First-principles data

TASK predicts that a vacant O site near the interface of (001)-oriented monoclinic HfO2 on amorphous SiO2 (3.4 Å into monoclinic HfO2 from interface 1, site bonded to 3 Hf) (remark: one site in one model; the same calculation in HSE06 missed its lab check) has a transition level above valence band of monoclinic HfO2 (0/-2) of 5.17 eV.